{"formula": "amorphous 4:2:3 indium-gallium-zinc oxide", "case": "O atom (bonded to 3 In and 1 Zn; 3.29 Å from the defect) at an O vacancy holding one H (charge -1; as H on metal; the missing O was bonded to 1 In, 1 Ga and 2 Zn; nearest metals Ga at 1.7 Å, Zn at 2.1 Å, In at 2.5 Å, Zn at 2.9 Å and Zn at 3.5 Å)", "xc": "DFT-r2SCAN", "remark": "such values missed their lab check; a learned potential made the glass; it may ionize in a larger cell; metals trap two of the electrons, and in HSE06 such forms are almost never as stable as charge +1", "¹⁷O C_Q [MHz]": -2.70, "ηQ": 0.28}
{"formula": "amorphous In-Ga-Zn oxide (In:Ga:Zn = 2:2:1)", "case": "O atom (bonded to 2 Ga and 1 Zn; 2.58 Å from the defect) at interstitial H (charge -1; as a hydroxyl; nearest metals Zn at 2.5 Å, Ga at 2.5 Å, In at 2.7 Å, Ga at 2.8 Å and Ga at 2.8 Å)", "xc": "HSE06 on r2SCAN geometries", "remark": "such values missed their lab check; a learned potential made the glass; metals trap two of the electrons, and in HSE06 such forms are almost never as stable as charge +1", "¹⁷O C_Q [MHz]": 5.63}
{"formula": "amorphous 3:1:2 indium-gallium-zinc oxide", "case": "O atom (bonded to 1 In, 1 Ga and 1 Zn; 3.87 Å from the defect) at an O vacancy holding one H (charge +1; as H on metal; the missing O was bonded to 3 In and 1 Zn; nearest metals Zn at 1.7 Å, In at 2.2 Å, In at 2.5 Å, In at 2.6 Å and In at 3.4 Å)", "xc": "HSE06 on r2SCAN geometries", "remark": "such values missed their lab check; a learned potential made the glass; includes a lasting rearrangement of the glass", "¹⁷O C_Q [MHz]": -5.00}
{"formula": "amorphous 1:2:1 indium-gallium-zinc oxide", "case": "O atom (bonded to 3 In and 1 Zn; 2.93 Å from the defect) at an O vacancy (charge 0; the missing O was bonded to 3 In and 1 Ga; nearest metals In at 1.3 Å, Ga at 2.0 Å, In at 2.4 Å, In at 2.5 Å and Zn at 3.1 Å)", "xc": "DFT-r2SCAN", "remark": "such values missed their lab check; a learned potential made the glass", "¹⁷O C_Q [MHz]": 2.36, "ηQ": 0.62}
{"formula": "amorphous InGaZnO4 quenched at 3 K/ps", "case": "O atom (bonded to 1 In, 2 Ga and 1 Zn; 2.74 Å from the defect) at an O vacancy holding two H (charge 0; as two H on metals; the missing O was bonded to 1 In, 1 Ga and 2 Zn; nearest metals Ga at 1.9 Å, Zn at 2.2 Å, In at 2.4 Å, Zn at 2.5 Å and Ga at 3.5 Å)", "xc": "DFT-r2SCAN", "remark": "such values missed their lab check; a learned potential made the glass", "¹⁷O C_Q [MHz]": -4.09, "ηQ": 0.77}
{"formula": "amorphous 5:1:6 indium-gallium-zinc oxide", "case": "O atom (bonded to 2 In and 2 Zn at 1.92 to 2.33 Å), pristine structure from quench run 2", "xc": "HSE06 on r2SCAN geometries", "remark": "such values missed their lab check; a learned potential made the glass", "¹⁷O C_Q [MHz]": -0.38}
{"formula": "amorphous 2:1:1 indium-gallium-zinc oxide", "case": "O atom (bonded to 3 In and 1 Ga; 3.84 Å from the defect) at interstitial H (charge -1; as H on metal; nearest metals Ga at 1.6 Å, In at 2.1 Å, Ga at 2.9 Å, Ga at 3.3 Å and Ga at 3.7 Å)", "xc": "LAK on r2SCAN geometries", "remark": "such values missed their lab check; a learned potential made the glass; usually not the lowest form at this charge; includes a lasting rearrangement of the glass", "¹⁷O C_Q [MHz]": 2.56}
{"formula": "amorphous 1:3:2 indium-gallium-zinc oxide", "case": "O atom (bonded to 1 Ga and 3 Zn; 3.62 Å from the defect) at an O vacancy holding one H (charge -1; as H on metal; the missing O was bonded to 1 In, 1 Ga and 2 Zn; nearest metals Ga at 1.5 Å, Zn at 1.9 Å, Zn at 2.6 Å, In at 2.7 Å and Ga at 3.6 Å)", "xc": "DFT-r2SCAN", "remark": "such values missed their lab check; a learned potential made the glass; it may ionize in a larger cell; metals trap two of the electrons, and in HSE06 such forms are almost never as stable as charge +1; the sign means little, as η is near 1", "¹⁷O C_Q [MHz]": -2.06, "ηQ": 0.92}
{"formula": "Ga-Zn-O in the amorphous phase (Ga:Zn at. ratio 5:1)", "case": "O atom (bonded to 2 Ga and 1 Zn; 3.56 Å from the defect) at an O vacancy holding one H (charge -1; as H on metal; the missing O was bonded to 3 Ga; nearest metals Ga at 1.3 Å, Ga at 2.0 Å, Ga at 2.4 Å, Ga at 3.0 Å and Ga at 3.5 Å)", "xc": "DFT-r2SCAN", "remark": "such values missed their lab check; a learned potential made the glass; metals trap two of the electrons, and in HSE06 such forms are almost never as stable as charge +1", "¹⁷O C_Q [MHz]": 3.66, "ηQ": 0.48}
{"formula": "amorphous In-Ga-Zn oxide (In:Ga:Zn = 1:1:2)", "case": "O atom (bonded to 1 In, 1 Ga and 2 Zn at 1.89 to 2.15 Å), defect-free, quenched sample 2", "xc": "DFT-r2SCAN", "remark": "such values missed their lab check; a learned potential made the glass", "¹⁷O C_Q [MHz]": 2.45, "ηQ": 0.53}
{"formula": "amorphous In-Ga-Zn oxide (In:Ga:Zn = 1:4:1)", "case": "O atom (bonded to 2 In and 2 Ga; 3.68 Å from the defect) at an O vacancy holding one H (charge -1; as H on metal; the missing O was bonded to 1 In and 2 Ga; nearest metals Ga at 1.4 Å, In at 1.9 Å, Ga at 2.1 Å, In at 3.4 Å and Ga at 3.5 Å)", "xc": "HSE06 on r2SCAN geometries", "remark": "such values missed their lab check; a learned potential made the glass; metals trap two of the electrons, and in HSE06 such forms are almost never as stable as charge +1", "¹⁷O C_Q [MHz]": 2.95}
{"formula": "amorphous In-Ga-Zn oxide (In:Ga:Zn = 10:1:1)", "case": "O atom (bonded to 3 In; 3.88 Å from the defect) at interstitial H (charge +1; as a hydroxyl; nearest metals In at 2.5 Å, In at 2.6 Å, In at 2.6 Å, In at 2.9 Å and In at 3.1 Å)", "xc": "LAK on r2SCAN geometries", "remark": "such values missed their lab check; a learned potential made the glass", "¹⁷O C_Q [MHz]": -4.17}
{"formula": "In-Zn-O in the amorphous phase (In:Zn at. ratio 2:1)", "case": "O atom (bonded to 3 In and 1 Zn; 2.77 Å from the defect) at interstitial H (charge +1; as a hydroxyl; nearest metals Zn at 2.7 Å, In at 2.7 Å, In at 2.9 Å, Zn at 3.0 Å and In at 3.2 Å)", "xc": "HSE06 on r2SCAN geometries", "remark": "such values missed their lab check; a learned potential made the glass", "¹⁷O C_Q [MHz]": 3.97}
{"formula": "amorphous In-Ga-Zn oxide (In:Ga:Zn = 1:3:6)", "case": "O atom (bonded to 2 Ga and 2 Zn; 2.99 Å from the defect) at an O vacancy (charge 0; the missing O was bonded to 1 In, 2 Ga and 1 Zn; nearest metals Ga at 1.7 Å, Ga at 1.7 Å, Zn at 1.8 Å, In at 2.7 Å and Ga at 3.2 Å)", "xc": "LAK on r2SCAN geometries", "remark": "such values missed their lab check; a learned potential made the glass; the sign means little, as η is near 1", "¹⁷O C_Q [MHz]": 2.78}
{"formula": "amorphous In-Ga oxide (In:Ga = 1:1)", "case": "O atom (bonded to 2 In and 1 Ga at 1.83 to 2.13 Å), defect-free, quenched sample 3", "xc": "DFT-r2SCAN", "remark": "such values missed their lab check; a learned potential made the glass", "¹⁷O C_Q [MHz]": 5.40, "ηQ": 0.32}
{"formula": "In-Ga-O in the amorphous phase (In:Ga at. ratio 3:1)", "case": "O atom (bonded to 2 In and 1 Ga; to 3 In and 1 Ga without the defect; 2.48 Å from the defect) at an O vacancy (charge +2; the missing O was bonded to 3 In and 1 Ga; nearest metals In at 2.4 Å, In at 2.4 Å, In at 2.7 Å, Ga at 3.0 Å and Ga at 3.5 Å)", "xc": "LAK on r2SCAN geometries", "remark": "such values missed their lab check; a learned potential made the glass; includes a lasting rearrangement of the glass; the sign means little, as η is near 1", "¹⁷O C_Q [MHz]": 4.24}
{"formula": "amorphous 5:1:3 indium-gallium-zinc oxide", "case": "O atom (bonded to 2 In and 2 Zn; 3.26 Å from the defect) at interstitial H (charge -1; as a hydroxyl; nearest metals Zn at 2.4 Å, In at 2.5 Å, In at 2.6 Å, In at 2.9 Å and In at 3.1 Å)", "xc": "DFT-r2SCAN", "remark": "such values missed their lab check; a learned potential made the glass; it may ionize in a larger cell; metals trap two of the electrons, and in HSE06 such forms are almost never as stable as charge +1; includes a lasting rearrangement of the glass", "¹⁷O C_Q [MHz]": 3.21, "ηQ": 0.88}
{"formula": "amorphous In-Ga-Zn oxide (In:Ga:Zn = 4:1:1)", "case": "O atom (bonded to 2 Ga and 1 Zn; 3.31 Å from the defect) at an O vacancy (charge +2; the missing O was bonded to 3 In and 1 Ga; nearest metals Ga at 1.6 Å, In at 2.1 Å, In at 2.5 Å, In at 2.8 Å and In at 3.3 Å)", "xc": "HSE06 on r2SCAN geometries", "remark": "such values missed their lab check; a learned potential made the glass", "¹⁷O C_Q [MHz]": 4.93}
{"formula": "amorphous 2:1:2 indium-gallium-zinc oxide", "case": "O atom (bonded to 3 In and 1 Zn; to 2 In and 2 Zn without the defect; 2.89 Å from the defect) at an O vacancy (charge +2; the missing O was bonded to 1 In and 3 Zn; nearest metals Zn at 1.8 Å, Zn at 2.7 Å, In at 3.1 Å, Zn at 3.5 Å and Ga at 3.6 Å)", "xc": "LAK on r2SCAN geometries", "remark": "such values missed their lab check; a learned potential made the glass; includes a lasting rearrangement of the glass", "¹⁷O C_Q [MHz]": -2.43}
{"formula": "amorphous 3:2:1 indium-gallium-zinc oxide", "case": "O atom (bonded to 3 In and 1 Zn; 3.03 Å from the defect) at an O vacancy holding one H (charge -1; as H on metal; the missing O was bonded to 2 In and 2 Ga; nearest metals In at 2.0 Å, In at 2.3 Å, Ga at 2.3 Å, Ga at 2.3 Å and In at 2.9 Å)", "xc": "LAK on r2SCAN geometries", "remark": "such values missed their lab check; a learned potential made the glass; it may ionize in a larger cell; metals trap two of the electrons, and in HSE06 such forms are almost never as stable as charge +1", "¹⁷O C_Q [MHz]": -1.76}
{"formula": "amorphous 2:1:3 indium-gallium-zinc oxide", "case": "O atom (bonded to 2 In and 2 Zn; 2.63 Å from the defect) at interstitial H (charge -1; as H on metal; nearest metals In at 1.8 Å, In at 2.5 Å, In at 2.9 Å, In at 3.2 Å and Zn at 3.3 Å)", "xc": "DFT-r2SCAN", "remark": "such values missed their lab check; a learned potential made the glass; usually not the lowest form at this charge; the sign means little, as η is near 1", "¹⁷O C_Q [MHz]": 2.38, "ηQ": 0.91}
{"formula": "In-Zn-O in the amorphous phase (In:Zn at. ratio 1:2)", "case": "O atom (bonded to 1 In and 3 Zn; 2.63 Å from the defect) at an O vacancy (charge 0; the missing O was bonded to 1 In and 3 Zn; nearest metals In at 1.3 Å, Zn at 1.7 Å, Zn at 2.4 Å, Zn at 2.6 Å and Zn at 3.5 Å)", "xc": "DFT-r2SCAN", "remark": "such values missed their lab check; a learned potential made the glass", "¹⁷O C_Q [MHz]": -0.76, "ηQ": 0.36}